Calculated properties

Formula; Symmetry; Case; Method; Remark; Result
WF6 on Si-terminated tetragonal WSi2(112) at an initial Si adatom coverage of 14.5 × 10¹⁴ cm⁻²; -; slab cell with a surface area of 1.24 nm²; rev-vdW-DF2; "an adsorbed state may be short-lived; the search may have missed a lower arrangement of the layer"; "net Bader charge on the adsorbate -0.35 e; work function change on adsorption 0.63 eV; highest harmonic wavenumber of the adsorbate 688 cm-1"
monoclinic hafnium dioxide; P21/c; S–Ti complex (S_O–Ti_Hf), charge +4, at a 3-fold site of O, C1 symmetry, local vibrational mode: the highest of 2, mainly a stretch of O-S; r2SCAN; its lab check passed, but had no case like this; "isotope shift of the harmonic wavenumber (³⁴S in place of ³²S at the defect's S) -7.6 cm-1; isotope shift of the harmonic wavenumber (¹⁸O in place of ¹⁶O at an O 1.56 Å from the defect's S) -34.3 cm-1"
otherwise uncovered silicon (001) surface with 2×1 periodicity; -; "reaction SiHCl2* → SiHCl* + Cl* (decomposition of an adsorbed fragment; the group's Cl moves to a surface Si atom that is three or more bonds from its site, and its Si atom bonds to a surface Si atom that is two bonds from its site) at the two atoms of one dimer (Si-SiHCl2 and Si-H), in-plane supercell area 2.36 nm²"; HSE06-D3(BJ)//r2SCAN+rVV10; "not checked against measurements; the reference surface relaxed to a lower form"; reaction energy (to the product, at the best site found) -0.76 eV
unsupported 6-cation-layer HfO2 (-111) slab cleaved from the monoclinic P21/c phase; -; each face with 2 H2O taken up, 2 Al-for-Hf substitution plus 1 O vacancy per 44 Å² cell, dopants in the slab center; r2SCAN+rVV10; "not checked against measurements; sensitive to the arrangement of H"; magnitude of the change on doping in the vacuum-level step 0.04 eV
aluminum nitride; -; Sc–vacancy complex (Sc_Al–V_N), charge -1, spin 1, about Cs symmetry, nucleus: Sc with 3 N at 2.11 to 2.16 Å, part of the defect and with the most spin; DD-PBE0 on HSE06 geometries; -; net spin on the atom (in its Voronoi cell) 0.657 electrons
SiH2CH3 adsorbed on the I-precovered Si-terminated C54-TiSi2(111) surface (5.9 I/nm²); -; slab cell with a surface area of 1.36 nm²; RPBE//rev-vdW-DF2; "the same calculation in rev-vdW-DF2 missed its lab check on clean surfaces; the surface itself rearranges; the layer has a lower arrangement that the search missed"; "formation energy (against CH4(g), SiH4(g) and H2(g)) 1.21 eV; change in adsorption energy from the clean surface (positive if weaker) 0.87 eV"
Mn diffusion along the Σ13 (431)[-111] symmetric tilt grain boundary in fcc Cu; -; -; r2SCAN; this method missed its lab check; segregation energy from its most stable site in bulk Cu (negative if bound) -0.43 eV
MoCl5/N(CH3)2-covered tetragonal MoSi2(112) (Si-terminated, 3.2 N(CH3)2/nm²); -; slab cell with a surface area of 1.24 nm²; r2SCAN+rVV10//rev-vdW-DF2; "the same calculation in rev-vdW-DF2 missed its lab check on clean surfaces; an adsorbed state may be short-lived"; change in adsorption energy from the clean surface (positive if weaker) 0.97 eV
germanium (100)-(2×1) surface, dimer dangling bonds each saturated by one H; -; "reaction Ge-H* + Si2Cl6 → Ge-Cl* + SiH(SiCl3)Cl2 (ligand's swap with surface hydrogen; SiCl3 = trichlorosilyl), in-plane supercell area 1.28 nm²"; r2SCAN+rVV10; -; "zero-point correction to the activation barrier (from the adsorbed state) -0.01 eV; zero-point correction to the transition-state energy (relative to the separated reactants) 0.00 eV; zero-point correction to the adsorption energy before reaction 0.02 eV; zero-point correction to the reaction energy (from the separated reactants to the separated products) 0.01 eV"
BN; F-43m; Si on B's site next to a vacancy of N, charge 0, spin 1, about C3v symmetry, nucleus: Si with 3 N at 1.85 Å and 3 B at 2.18 Å, part of the defect and with the most spin; HSE06; the isotropic part lacks core polarization; "isotropic ²⁹Si hyperfine coupling a 57.7 MHz; axial ²⁹Si hyperfine coupling b (A∥ = a + 2b) 13.1 MHz"
reaction Ru(Me-amd)2(CO)2* → Ru(Me-amd)(CO)2* + Me-amd* on Ru(10-15) precovered with 11.8 H per nm²; -; 1.69 nm² cell, Me-amd: N,N'-dimethylacetamidinate; r2SCAN+rVV10//rev-vdW-DF2; "the same calculation in rev-vdW-DF2 missed its lab check on clean surfaces' barriers; the barrier may be far too high, as the path may not begin at the reactant's lowest pose; the saddle has no imaginary mode on a rigid slab; any barrier to entering the layer is left out"; energy of the transition state relative to the gas-phase reactant -4.45 eV
α-aluminium oxide; -; Mg–N complex (Mg_Al–N_O), charge +1, spin 1/2, about C1 symmetry, nucleus: N with 1 O at 1.42 Å, 2 Al at 1.93 to 2.06 Å and 1 Mg at 2.15 Å, part of the defect and with the most spin; PBEsol on HSE06 geometries; -; "isotropic ¹⁴N hyperfine coupling a 21.0 MHz; axial ¹⁴N hyperfine coupling b (A∥ = a + 2b) 34.3 MHz; quadrupole coupling eQVzz/h of ¹⁴N -6.93 MHz; net spin on the atom (in its Voronoi cell) 0.646 electrons"
single Zn adatom at a close-packed step of fcc Co(100); -; -; transition-state theory on r2SCAN+rVV10 with RPBE's prefactor; this method missed its lab check on barriers; "rate per path of hopping along the step's foot (25 °C) 4.3e+06 s⁻¹; rate per path of hopping along the step's foot (100 °C) 6.4e+07 s⁻¹; rate per path of hopping along the step's foot (250 °C) 1.4e+09 s⁻¹; rate per path of hopping along the step's foot (400 °C) 7.7e+09 s⁻¹"
Y-V co-doped m-Hf0.5Zr0.5O2 (P21/c), 9.38 cat% Y and 9.38 cat% V; -; zero stress, one Hf13Zr13Y3V3O64 special quasirandom structure (SQS); r2SCAN+rVV10; -; "mean static permittivity (at fixed strain) 22.1; lowest principal static permittivity (at fixed strain) 17.3; middle principal static permittivity (at fixed strain) 23.5; highest principal static permittivity (at fixed strain) 25.4"
tungsten carbide; P-6m2; WC structure, (11-20) biaxial tension, equal in-plane strains, zero out-of-plane normal stress; r2SCAN; -; "strain normal to the plane (at 0.8% biaxial strain) -0.4 %; strain normal to the plane (at 2% biaxial strain) -1.0 %; strain normal to the plane (at 4% biaxial strain) -1.8 %; strain normal to the plane (at 6% biaxial strain) -2.5 %; strain normal to the plane (at 8% biaxial strain) -3.1 %; strain normal to the plane (at 10% biaxial strain) -3.6 %"
amorphous indium zinc oxide with an atomic In:Zn ratio of 5:1; -; "In atom (bonded to 5 O; to 6 O without the defect; 2.86 Å from the defect) at an O vacancy (charge +2; the missing O was bonded to 3 In and 1 Zn; nearest metals Zn at 1.3 Å, In at 2.3 Å, In at 2.4 Å, In at 2.9 Å and Zn at 3.2 Å)"; HSE06 on r2SCAN geometries; "such values missed their lab check, which had only other elements; a learned potential made the glass; includes a lasting rearrangement of the glass"; quadrupole coupling C_Q of ¹¹⁵In 210 MHz